Computed values

Crystal; Space group; System; Theory; Remark; Result
monoclinic HfO2; P21/c; Sc on Hf's site, net spin 1 μB at charge 0 and 0 μB at charge -1; HISS + one-dimensional multiphonon theory with HSE06 coupling; "the same atoms are lower as another defect; the host also self-traps holes; from an extrapolated curve; near or past the s-wave limit, so it only shows fast capture; such values missed their lab check badly, and real capture can be far faster"; direct multiphonon capture cross-section at 300 K (hole capture at charge -1) 1.6e-12 cm²
4H-CSi; -; B_{i}, μ_tot(q = +3) = 0 μB, μ_tot(q = +2) = 1 μB, q = +3 in a metastable atomic configuration; DD-r²SCAN + one-dimensional multiphonon theory with HSE06 coupling; "other routes probably dominate; the repulsion is overstated; such values missed their lab check badly, and real capture can be far faster"; direct multiphonon capture cross-section at 300 K (hole capture at charge +2) 5.5e-23 cm²
hexagonal GaN; -; Ga_{N}, spin-polarized, total moment 0 μB at charge state +4 and 1 μB at charge state +3; HISS + one-dimensional multiphonon theory with HSE06 coupling; "one charge is never the lowest (negative U); an unsure charge correction; other routes probably dominate; the repulsion is overstated; depends on where the coupling is taken; such values missed their lab check badly, and real capture can be far faster"; direct multiphonon capture cross-section at 300 K (hole capture at charge +3) 8.6e-24 cm²